Calculated properties

Q: What does r²SCAN give for a neutral S-site vacancy in Li4Zr3S8 (space group R-3m)?
A: The change in total supercell magnetisation on introducing a vacancy is 0.95 μB.